Calculated properties

formula  system  theory  remark  energy of adsorption, negative when adsorption is favorable [eV]
H₂O adsorbed on amorphous Al₂O₃ with 7.2 F per nm²  intact molecule, surface coverage 0.90 nm^-2  RPA@PBEsol//r2SCAN+rVV10  not checked against measurements; one small patch, and a learned potential made the glass; the surface is metastable, as it has a lower form; a bond of the surface opens  -1.25